Calculated properties

PBEsol+DMFT predicts that tetragonal Mn₄NiAl₅ [#123] has a largest lasting magnetic moment of any d shell in the paramagnetic regime of 2.543 μ_B and a maximum instantaneous local moment of a d shell of 2.957 μ_B.
PBEsol+DMFT predicts that orthorhombic HfMoZr₂Si₄ [#47] has a largest lasting magnetic moment of any d shell in the paramagnetic regime of 0.193 μ_B, a maximum instantaneous local moment of a d shell of 1.744 μ_B and a quasiparticle mass renormalisation of 1.060.